First-principles data

SrCu2Si2 (I4/mmm), (100) surface plane, d_slab = 4.1 Å
functional: PBEsol
calculated energy band gap: 0.0 eV

MgY2Zn4 (C2/m)
functional: GAM
average volume per atom: 21 Å^3/atom